Computed values

rSCAN gives a V_Pt^× center (next to 4 Si, 1 Ti and 3 Zr) in ZrTiPt2Si2 (R3m) (supercell size: 24 atoms, reference: pure elements) (remark: doubtful: it includes the strain energy of another functional's geometry) a formation energy of 2.77 eV.
GGA-PBEsol predicts that a V_Ge^× center (site 2 of 5) in SnGe11 (C222) (Sn-rich limit, 24-atom supercell) has a formation energy of 2.28 eV.
r²SCAN gives a neutral S vacancy in CaSO4 (P6422) (54-atom cell, from the pure elements) a formation energy of 9.74 eV.
HSE gives a N_i^× center in HfCo4Ag (F-43m) (supercell size: 24 atoms, reference: pure elements) (remark: doubtful: it includes the strain energy of another functional's geometry) a formation energy of 1.16 eV.
AM05 predicts that a neutral H interstitial in MgHf4N5 (I4/m) (30-atom cell, from the pure elements) (remark: doubtful: it includes the strain energy of another functional's geometry) has a formation energy of 1.52 eV.
PET-MAD-S 1.6 (machine-learned potential) gives a Mg_i^× center in Mg4ZnIn5 (P-1) (supercell size: 30 atoms, reference: pure elements) (remark: doubtful: a label or description may not fit the structure that was computed) a formation energy of 0.51 eV.
HSE gives a Li_i^× center in SnSiO3 (R-3) (supercell size: 30 atoms, reference: pure elements) (remark: doubtful: it includes the strain energy of another functional's geometry) a formation energy of 0.71 eV.
GGA-PBEsol gives a V_Sn^× center in Cd3SnTe4 (I-42m) (supercell size: 32 atoms, reference: pure elements) (remark: doubtful) a formation energy of 0.16 eV.
MACE-MPA-0 (machine-learned potential) predicts that a V_In^× center (site 2 of 2) in In3BiTe4 (I4/mmm) (supercell size: 32 atoms, reference: pure elements) has a formation energy of 0.39 eV.
GGA-PBEsol gives a V_Sn^× center in Y2MnSnO6 (R3) (supercell size: 40 atoms, reference: pure elements) a formation energy of 0.68 eV.
SevenNet-0 (machine-learned potential) predicts that a V_Pt^× center (10-fold site) in MoPt2Ge3 (Pmc21) (supercell size: 24 atoms, reference: pure elements) (remark: doubtful: it relaxed to a cell whose proportions differ from the given one's by over 8%) has a formation energy of 0.86 eV.
r²SCAN predicts that a H_i^× center in Nb2Mo3 (P4/mmm) (Mo-rich limit, 40-atom supercell) has a formation energy of -0.10 eV.
GGA-PBEsol predicts that a Ni_Sc^× center (10-fold site) in Sc2Ni2BiSb (R3m) (supercell size: 24 atoms, reference: pure elements) has a formation energy of 3.58 eV.
HSE gives a N_i^× center in Sr5Pd2Ag (Fmmm) (supercell size: 32 atoms, reference: pure elements) (remark: doubtful: it includes the strain energy of another functional's geometry) a formation energy of -0.42 eV.
GGA-PBEsol gives a Ge_Sn^× center (next to 1 Ge and 3 Sn) in Sn2GeSi (P-3m1) (supercell size: 32 atoms, reference: pure elements) a formation energy of -0.20 eV.
r2SCAN+SOC predicts that a V_Ge^× center (site 1 of 8) in Sn3SiGe4 (Cm) (supercell size: 48 atoms, reference: pure elements) (remark: doubtful: it includes the strain energy of another functional's geometry) has a formation energy of 2.78 eV.